Simulation summary

Crystal, Space group, Case, Functional, Result
Co2Ir3, R-3m, -, DFT (r2SCAN), elongation of the equilibrium shape 1; flatness of the equilibrium shape 1.31; share of the equilibrium shape on its main form of face 44 %; mean surface energy of the equilibrium shape 2.234 J/m²; formation energy of a 5 nm particle 0.283 eV per atom; sphericity of the equilibrium shape 0.90
iron cobalt germanide (Fe6CoGe), "R-3m, rhombohedral", "(10-11) slab, slab: large", RPBE, adsorption energy of H by RPBE -0.57 eV; adsorption energy of CH3 by RPBE 0.58 eV; adsorption energy of H less that of CH3 by RPBE -1.14 eV
FeIr2, Immm, (013) surface, DFT (r2SCAN), surface energy 2.19 J/m²
InClF2, "Imma, orthorhombic", -, r2SCAN+rVV10, magnetic moment 0.00 μB per atom
Hf4C2O, C2/m, -, DFT (r2SCAN), computed band gap 0.00 eV
L12 Pd3Sn, Pm-3m, -, DFT (LDA), shear modulus 70 GPa; Young's modulus 188 GPa
ordered Ba1.875Ca0.125SnO4 (20-1) surface, "Cm, monoclinic", -, DFT (r2SCAN), surface energy 0.56 J/m²
SrAu2SiSe4, "I222, orthorhombic", -, r2SCAN+rVV10, density 6.60 g/cm³; energy above competing phases 45 meV/atom; cohesive energy 3.91 eV/atom
Na2HgSiSe4, I-42m, (100) surface, r2SCAN+rVV10, ionization energy 5.78 eV
Pa-Fe-Al compound PaFeAl, "C2/m, monoclinic", "(31-1) slab, non-spin-polarized", DFT (r2SCAN), work function 3.57 eV
PdGa24B7N32, "P1, triclinic", -, DFT (r2SCAN), density 5.81 g/cm³; energy above competing phases 266 meV/atom; cohesive energy 4.73 eV/atom
Ti3InC2 MAX phase, -, -, DFT (r2SCAN), shear modulus 122 GPa; Young's modulus 293 GPa